Compound	Symmetry	System	Method	Remark	Result
NiSi	Pnma, No. 62	silicon-site copper, rich limits from the elemental reference phases or the onset of spontaneous vacancy formation, neglecting secondary compound phases	DFT-r2SCAN	not checked against measurements	E$_{sol}$(Cu), Ni-rich, μ_Cu = E$_{bulk}$(Cu) 0.07 eV; E$_{sol}$(Cu), Si-rich, μ_Cu = E$_{bulk}$(Cu) 1.01 eV
amorphous indium gallium zinc oxide with an atomic ratio of In:Ga:Zn = 2:1:1	-	O vacancy (charge +1; the missing O was bonded to 3 In and 1 Ga; nearest metals In at 1.9 Å, Ga at 2.2 Å, In at 2.7 Å, In at 3.4 Å and In at 3.6 Å)	HSE06 on r2SCAN geometries	not checked against measurements; a learned potential made the glass; this form is never the stable one in HSE06	standard deviation of the full EPR spectrum due to In, Ga and H hyperfine splittings 220.3 mT; square root of the second central moment of the full EPR spectrum due to In, Ga and H hyperfine interactions without the nucleus contributing most 27.4 mT; effective fraction of the ~170-atom cell over which the spin is delocalised (participation ratio) 0.049
gas-phase reaction TiCp2Me2 + H2O → TiCpMe2(OH) + CpH	-	-	ωB97M-V//PBE0-D3(BJ)	not checked against measurements	reaction enthalpy ΔH$_r$ at T = 298 K 7.6 kJ/mol; G(products) − G(reactants) at 298 K and 1 bar -9 kJ/mol; G(products) − G(reactants) at 500 K and 1 bar -22 kJ/mol; G(products) − G(reactants) at 700 K and 1 bar -34 kJ/mol
Si(110) with H termination away from the reaction site	-	reaction SiH3CH3(g) → SiH2CH3* + H* (dissociative adsorption) at two bonded surface atoms (bare Ge and bare Ge), surface cell area 1.25 nm²	transition-state theory on HSE06-D3(BJ)//r2SCAN+rVV10 with a CCSD(T) cluster correction	r2SCAN+rVV10 missed its lab check on barriers	log10(rate/s⁻¹) per free site from the gas at 1 Torr, 400 °C -1.4; log10(rate/s⁻¹) per free site from the gas at 1 Torr, 600 °C -0.6; log10(rate/s⁻¹) per free site from the gas at 1 Torr, 800 °C -0.1; log10(rate/s⁻¹) per free site from the gas at 1 Torr, 1000 °C 0.3; base-10 logarithm of the rate constant (s⁻¹) at 400 °C, with the adsorbed state as the initial state 6.1; base-10 logarithm of the rate constant (s⁻¹) at 600 °C, with the adsorbed state as the initial state 7.5